Formula  Method  Remark  Result
amorphous Si₀.₅₃La₀.₃Hf₀.₁₇O₁.₈₅  r2SCAN+rVV10  a learned potential made the glass; this method failed its lab check; its conductivities tend to be low  Allen–Feldman κ at 100 K 0.330 W m⁻¹ K⁻¹; Allen–Feldman κ at 150 K 0.430 W m⁻¹ K⁻¹; Allen–Feldman κ at 200 K 0.499 W m⁻¹ K⁻¹; Allen–Feldman κ at 250 K 0.550 W m⁻¹ K⁻¹; Allen–Feldman κ at 400 K 0.639 W m⁻¹ K⁻¹; Allen–Feldman κ at 500 K 0.671 W m⁻¹ K⁻¹
amorphous Sb32Ag5Se63  r2SCAN+rVV10  a learned potential made the glass; this method failed its lab check; its conductivities tend to be low  Allen–Feldman κ at 600 K 0.176 W m⁻¹ K⁻¹
amorphous Ge₀.₁₂Sb₀.₃₄Se₀.₅₄  r2SCAN+rVV10  a learned potential made the glass; this method failed its lab check; its conductivities tend to be low  Allen–Feldman κ at 600 K 0.157 W m⁻¹ K⁻¹
amorphous Sn₀.₁₂Ge₀.₂₁Se₀.₆₇  r2SCAN+rVV10  a learned potential made the glass; this method failed its lab check; its conductivities tend to be low  Allen–Feldman κ at 600 K 0.149 W m⁻¹ K⁻¹
amorphous Ge43Ag19Te38  r2SCAN+rVV10  a learned potential made the glass; this method failed its lab check; its conductivities tend to be low  Allen–Feldman κ at 600 K 0.189 W m⁻¹ K⁻¹
amorphous Hf₀.₆₂Ta₀.₃₈O₂.₁₉  r2SCAN+rVV10  a learned potential made the glass; this method failed its lab check; its conductivities tend to be low  Allen–Feldman κ at 100 K 0.395 W m⁻¹ K⁻¹; Allen–Feldman κ at 150 K 0.542 W m⁻¹ K⁻¹; Allen–Feldman κ at 200 K 0.656 W m⁻¹ K⁻¹; Allen–Feldman κ at 250 K 0.742 W m⁻¹ K⁻¹; Allen–Feldman κ at 400 K 0.887 W m⁻¹ K⁻¹; Allen–Feldman κ at 500 K 0.934 W m⁻¹ K⁻¹
amorphous B68H32 at 1.469 g/cm³  r2SCAN+rVV10  a learned potential made the glass; this method failed its lab check; its conductivities tend to be low  Allen–Feldman κ at 100 K 0.200 W m⁻¹ K⁻¹; Allen–Feldman κ at 150 K 0.285 W m⁻¹ K⁻¹; Allen–Feldman κ at 200 K 0.363 W m⁻¹ K⁻¹; Allen–Feldman κ at 250 K 0.431 W m⁻¹ K⁻¹; Allen–Feldman κ at 400 K 0.571 W m⁻¹ K⁻¹; Allen–Feldman κ at 500 K 0.624 W m⁻¹ K⁻¹
amorphous zirconium scandium oxynitride (Sc/(Zr+Sc) = 0.13, N/(N+O) = 0.49)  r2SCAN+rVV10  a learned potential made the glass; this method failed its lab check; its conductivities tend to be low  Allen–Feldman κ at 600 K 1.14 W m⁻¹ K⁻¹
amorphous Si₀.₈₄Al₀.₁₆O₁.₉₂  r2SCAN+rVV10  a learned potential made the glass; this method failed its lab check; its conductivities tend to be low  Allen–Feldman κ at 600 K 1.14 W m⁻¹ K⁻¹
amorphous Si₀.₅₇Ca₀.₂₄Ba₀.₁₉O₁.₅₇  r2SCAN+rVV10  a learned potential made the glass; this method failed its lab check; its conductivities tend to be low  Allen–Feldman κ at 600 K 0.735 W m⁻¹ K⁻¹
amorphous Si-N-H (10 at.% N and 7 at.% H, balance Si, 2.191 g/cc)  r2SCAN+rVV10  a learned potential made the glass; this method failed its lab check; its conductivities tend to be low  Allen–Feldman κ at 100 K 0.412 W m⁻¹ K⁻¹; Allen–Feldman κ at 150 K 0.538 W m⁻¹ K⁻¹; Allen–Feldman κ at 200 K 0.609 W m⁻¹ K⁻¹; Allen–Feldman κ at 250 K 0.650 W m⁻¹ K⁻¹; Allen–Feldman κ at 400 K 0.704 W m⁻¹ K⁻¹; Allen–Feldman κ at 500 K 0.718 W m⁻¹ K⁻¹
amorphous Si65B35 oxide  r2SCAN+rVV10  a learned potential made the glass; this method failed its lab check; its conductivities tend to be low  Allen–Feldman κ at 100 K 0.406 W m⁻¹ K⁻¹; Allen–Feldman κ at 150 K 0.557 W m⁻¹ K⁻¹; Allen–Feldman κ at 200 K 0.667 W m⁻¹ K⁻¹; Allen–Feldman κ at 250 K 0.749 W m⁻¹ K⁻¹; Allen–Feldman κ at 400 K 0.901 W m⁻¹ K⁻¹; Allen–Feldman κ at 500 K 0.960 W m⁻¹ K⁻¹